Computed values

Task: estimate the r2SCAN meta-GGA result for RhO(PO4) [C2/c].
Answer: Rh 4d orbital occupancy per atom 6.7, band center ε_4d − EF of occupied Rh states -4.06 eV, P 3p orbital occupancy per atom 1.0, band center ε_3p − EF of occupied P states -5.69 eV, O 2p orbital occupancy per atom 4.8 and band center ε_2p − EF of occupied O states -3.60 eV

Task: estimate the HSE06 hybrid DFT result for La6Ir2Se3S [C2/m].
Answer: calculated VBM–CBM gap 0.00 eV